Simulation summary

HfS2 (P-3m1), 1T polytype, in tension along [10-10], other stresses relaxed / r²SCAN+rVV10 (remark: past the first instability in r2SCAN+rVV10) / d_min(Hf–S) at peak stress (neighbor pairs of the unstrained lattice): 2.53 Å / max. Hf-S interatomic distance at max. stress (zero-strain neighbor list): 2.88 Å